TaNb3C2 [Pmn21], neutral C vacancy (next to 4 Nb and 2 Ta), 24-atom cell by HSE06 -> density of states within about 0.4 eV of the Fermi energy 0.353 states/eV per atom
C8 Hf3 Nb1 Ta4 [Cm], N at the C position (NC) (site 2 of 8), 1 in every 24 substituted by LDA -> density of states within about 0.4 eV of the Fermi energy 0.285 states/eV per atom
Au4 Ga3 La2 Si1 [C222] by PBEsol (remark: doubtful: it relaxed to a cell whose proportions differ from the given one's by over 8%) -> density of states within about 0.4 eV of the Fermi energy 0.501 states/eV per atom
Al1 Mo5 Pt1 Ru1 [Pmm2], Ni at the Pt position (NiPt), 1 in every 4 substituted by PBEsol -> density of states within about 0.4 eV of the Fermi energy 0.632 states/eV per atom
Zr5Sb3P [P63/mcm] by HSE06 -> density of states within about 0.4 eV of the Fermi energy 0.469 states/eV per atom
As2 Bi3 La6 Sb1 [P-1], Te at the Bi position (TeBi) (site 2 of 2), 1 in every 9 substituted by vdW-DF2 -> density of states within about 0.4 eV of the Fermi energy 0.202 states/eV per atom
LaN2 [I4/mmm], neutral N vacancy, 24-atom cell by PBEsol -> density of states within about 0.4 eV of the Fermi energy 0.525 states/eV per atom
C5 Zr6 [C2/m], Ge at the C position (GeC) (site 1 of 3), 1 in every 15 substituted by LDA -> density of states within about 0.4 eV of the Fermi energy 0.312 states/eV per atom
MoP2 [Cmc21], Sb substituting for Mo, 1 in 12 by optB88-vdW -> density of states within about 0.4 eV of the Fermi energy 0.263 states/eV per atom
Ga1 In1 Ir2 [P4/mmm] by PBEsol -> density of states within about 0.4 eV of the Fermi energy 0.332 states/eV per atom
As1 Co1 Ti1 [Pnma] by vdW-DF-cx -> density of states within about 0.4 eV of the Fermi energy 0.583 states/eV per atom
Ag1 Au9 Mg2 [P4/mmm], Cd at the Mg position (CdMg), 1 in every 4 substituted by rev-vdW-DF2 -> density of states within about 0.4 eV of the Fermi energy 0.293 states/eV per atom
Ta4Te5S3 [Pm] by OFR2 -> density of states within about 0.4 eV of the Fermi energy 0.570 states/eV per atom
Ba2 O6 Ru1 Ti1 [I4/mmm] by r2SCAN -> density of states within about 0.4 eV of the Fermi energy 0.225 states/eV per atom, spin polarization around the Fermi energy -98.11 %, highest spin magnetic moment among all atomic sites 1.249 Bohr magnetons
Al7 Cu5 Zr1 [C2], neutral Al vacancy (VAl) (next to 5 Al, 5 Cu and 2 Zr), 26-atom supercell by r2SCAN -> density of states within about 0.4 eV of the Fermi energy 0.280 states/eV per atom
C2 Hf4 In1 Zn1 [P-6m2] by rev-vdW-DF2 -> density of states within about 0.4 eV of the Fermi energy 0.486 states/eV per atom
In3 Ti5 [Cmmm] by LDA -> density of states within about 0.4 eV of the Fermi energy 1.254 states/eV per atom
Co4 Nb1 W1 [P-3m1], Zr at the Nb position (ZrNb), 1 in every 6 substituted by r2SCAN+SOC -> density of states within about 0.4 eV of the Fermi energy 1.415 states/eV per atom
Ag3 Mg2 Sc2 Zn1 [P-4m2] by HSE06 -> density of states within about 0.4 eV of the Fermi energy 0.490 states/eV per atom, VRH shear modulus G 32.42 GPa, isotropic Young's modulus in the Voigt–Reuss–Hill (VRH) scheme 84.76 GPa, elastic tensor component C11 128.8 GPa, elastic tensor component C12 29.10 GPa, elastic tensor component C13 61.62 GPa
SnSi4CGe4 [I-4m2], B substituting for C, 1 in 5 by PBEsol -> density of states within about 0.4 eV of the Fermi energy 0.168 states/eV per atom
Ge1 Ir1 Ti1 [Pnma], neutral C in an interstitial position (C_i), 24-atom supercell by r2SCAN -> density of states within about 0.4 eV of the Fermi energy 0.568 states/eV per atom
Nb2 Pd1 S6 [C2/m], Br at the S position (BrS) (site 2 of 3), 1 in every 18 substituted by r2SCAN+D3(BJ) -> density of states within about 0.4 eV of the Fermi energy 0.169 states/eV per atom
In1 La3 Ru1 [R3c], Mg at the In position (MgIn), 1 in every 6 substituted by MS1 -> density of states within about 0.4 eV of the Fermi energy 0.797 states/eV per atom
Cr7 Nb1 [C2/m] by r2SCAN -> density of states within about 0.4 eV of the Fermi energy 0.601 states/eV per atom
Li2 N2 U1 [P-3m1], P at the N position (PN), 1 in every 18 substituted by PBEsol+SOC (remark: doubtful) -> density of states within about 0.4 eV of the Fermi energy 0.834 states/eV per atom, net spin magnetisation per cell 10.6 Bohr magnetons, highest spin magnetic moment among all atomic sites 1.213 Bohr magnetons, magnitude of the largest atomic orbital magnetic moment 1.418 Bohr magnetons
Ag3 Al4 Ba2 Ga1 [P-4m2], Mg at the Ag position (MgAg) (4-fold site), 16.7% Mg-doped by HSE06 -> density of states within about 0.4 eV of the Fermi energy 0.472 states/eV per atom
V1 W2 [I4/mmm], Mn at the vanadium position (Mn_V), 1 in every 9 substituted by HSE06 -> density of states within about 0.4 eV of the Fermi energy 0.327 states/eV per atom
full-Heusler MnCu2In by r2SCAN+rVV10 -> density of states within about 0.4 eV of the Fermi energy 0.324 states/eV per atom, spin polarization around the Fermi energy -17.93 %, highest spin magnetic moment among all atomic sites 4.031 Bohr magnetons
TiPt3Cu2 [P2/m] by r2SCAN -> density of states within about 0.4 eV of the Fermi energy 0.391 states/eV per atom
VRh6Al [P4/mmm] by HSE06 -> density of states within about 0.4 eV of the Fermi energy 0.485 states/eV per atom
Zr4ZnGa [I422], neutral Ga-on-Zr antisite, 24-atom cell by r2SCAN+rVV10+SOC -> density of states within about 0.4 eV of the Fermi energy 0.919 states/eV per atom
Hf1 N5 Ti5 [C2/m], Zr at the Ti position (ZrTi) (site 1 of 3), 6.67% Zr-doped by r2SCAN -> density of states within about 0.4 eV of the Fermi energy 0.455 states/eV per atom